First-principles data

When Bi2LaSb2 (space group Cmcm) is calculated with HSE, the density of states N(E) averaged over approximately EF ± 0.2 eV is 0.412 states/eV per atom.
When a 2D sheet of hafnium(IV) telluride (space group R-3m) (2 ML) is calculated with DFT-LDA, the calculated energy band gap is 0.00 eV.
We ran HSE on the AlVO3(110) surface (space group P21/m) (10.4 Å slab) (remark: not the ground state) and found that its magnetic moment per atom is 0.40 μB/atom.
We ran HSE on Co3W (space group Pmmn) and found that its density of states N(E) averaged over approximately EF ± 0.2 eV is 0.521 states/eV per atom, its spin polarization near EF is 5.02 % and its largest on-site spin moment is 1.634 Bohr magnetons.
We ran EAM (force field) on ordered Mo0.75W0.25 (space group Fm-3m) and found that its Debye temperature ΘD from the average sound velocity is 432.5 K.
We ran GGA-PBEsol on the Rh2Sc3(0001) surface (space group P-3m1) (5.5 Å slab) and found that its density of states N(E) averaged over approximately EF ± 0.2 eV is 0.672 states/eV per atom.
When the Ga2Cu4Au5(001) surface (space group C2/m) (9.6 Å slab) is calculated with GGA-PBEsol, the E_vac − EF is 4.72 eV.
We ran Stillinger-Weber (force field) on ordered Cd0.25Hg0.5Zn0.25S (space group P3m1) and found that its Voigt–Reuss–Hill shear modulus is 30.41 GPa, its Young's modulus (Voigt–Reuss–Hill average) is 80.41 GPa, its elastic stiffness constant C11 is 120.3 GPa, its elastic stiffness constant C12 is 54.46 GPa, its elastic stiffness constant C13 is 51.03 GPa and its elastic stiffness constant C33 is 123.8 GPa.
We ran GGA-PBEsol on Hf5Fe4Cu (space group P4/mmm) and found that its V/N is 15.2 Å3/atom.
When Rh2Ir7 (space group P-31m) is calculated with HSE (remark: doubtful: it includes the strain energy of another functional's geometry), the ΔEf is -0.01 eV per atom.
When Zn2AgAu2Ca (space group P-3m1) is calculated with PET-OMAD-S (machine-learned potential), the V/N is 18.5 Å3/atom.
We ran r²SCAN on a Sn-for-As substitution in ordered In0.5Al0.5P0.75As0.25 (space group Fmm2) (1-in-4 replacement) and found that its lattice parameter a is 8.033 angstrom, its lattice parameter b is 8.200 angstrom, its lattice parameter c is 11.63 angstrom, its average of the 4 shortest interatomic distances from the doping site is 2.684 angstrom and its relative change in mean atomic volume is 1.577 %.